Within r2SCAN+rVV10, Y substituting for Ta (site 2 of 2) in TaSe3 [P21/m] (1 in 8) is found to have a lattice constant a of 9.932 Å, a lattice constant b of 3.562 Å, a lattice constant c of 10.56 Å, a mean distance from the doped site to its 8 nearest neighbours of 2.882 Å and a change in volume per atom of 2.776 %.
Within N12, CdHgSTe [R3m] is found to have a calculated gap between filled and empty levels of 0.000 eV.
Within r2SCAN+rVV10, WVNbTaTe8 [Cm] is found to have a calculated band gap of 0.00 eV.
Within optB88-vdW, L12 Pd3Ti is found to have a density of states within about 0.4 eV of the Fermi level of 0.892 states/eV per atom.
Within CHGNet 0.3.0 (machine-learned potential), a RuAg(11-20) slab [R-3m] (5.4 Å thin film) is found to have a surface energy of 0.99 J/m².
A sheet of ZrWMoS6 [Cm] (1 layer) was studied in r2SCAN+rVV10, where its ionization potential equals 6.34 eV.
The point defect N_C (next to 3 Si and 1 Ta) in Ti2TaSiC4 [P3m1] (site fraction 1/16) was studied in vdW-DF-cx, where its density of states within about 0.4 eV of the Fermi level equals 0.252 states/eV per atom.
Within HSE06@PBE, a Ge2Si(1 0 1) slab [I4_1/amd] (11.6 Å slab, dangling bonds saturated with H) is found to have a calculated band gap of 1.62 eV.
a CdNa6Ge2(0 1 0) slab [C2/m] (10.4 Å thin film) was studied in DFT (PBEsol), where its surface energy equals 0.42 J/m².
Within r2SCAN+rVV10, CrK2OF5 [Cmcm] is found to have a largest spin moment on one atom of 0.939 μB.
an AuPt(10-10) slab [P6_3/mmc] (14.5 Å thin film) was studied in HSE06 hybrid DFT (remark: doubtful: it includes the strain energy of another functional's geometry), where its surface energy equals 1.12 J/m².
Mg2Sn2Pb4Te7S [P1] was studied in PET-OMAD-S (machine-learned potential), where its shear modulus (Hill average) equals 18.71 GPa, its Young's modulus (Hill average) equals 48.39 GPa, its highest zone-centre vibration of the computed cell equals 226.7 cm⁻¹, its energy of mixing from Pb2SnMgTe4 and Pb2SnMgS4 in the C2/m structure equals 9.249 meV/atom, its Poisson's ratio (Hill average) equals 0.293 and its longitudinal speed of sound in a polycrystal equals 3.009 km/s.
Within optB88-vdW, the neutral point defect Vac_Pt (site 2 of 3) in Pt3SnZrSe10 [P3m1] (supercell size: 45 atoms, reference: pure elements) (remark: doubtful: it includes the strain energy of another functional's geometry) is found to have a defect formation energy of 3.09 eV.
Within HSE06 hybrid DFT, a RuLiRbF6(11-20) slab [P312] (7.9 Å thin film) is found to have an electron affinity of 5.61 eV.
GaNi2S3 [Cc] was studied in PBEsol+DMFT, where its largest lasting moment of a d shell in the paramagnet equals 0.356 μB, its largest instantaneous moment of a d shell equals 1.089 μB and its mass enhancement of the quasiparticles equals 1.872.
Within HISS, a GaAuZr(0 1 0) slab [Pnma] (8.0 Å thin film) is found to have a density of states within about 0.2 eV of the Fermi level of 0.564 states/eV per atom.